Calculated properties

compound; functional; remark; upper bound on log10(k_∞/cm³ molecule⁻¹ s⁻¹) at 100 °C; upper bound on log10(k_∞/cm³ molecule⁻¹ s⁻¹) at 200 °C; upper bound on log10(k_∞/cm³ molecule⁻¹ s⁻¹) at 300 °C; upper bound on log10(k_∞/cm³ molecule⁻¹ s⁻¹) at 400 °C
silylation channel of the gas-phase ScBr3 + SiH4 reaction leading to Sc(SiH3)Br2 + HBr; collision-limit rate theory on CCSD(T)//ωB97X-D3(BJ); "not checked against measurements; no saddle was found, and the real rate may be far lower"; -39.7; -33.0; -28.6; -25.5